Computed values

DFT (r2SCAN) predicts that B1 Ga3 In2 P6 (Pmm2, orthorhombic) (remark: without LO-TO splitting) has a top optical phonon of 617 cm-1.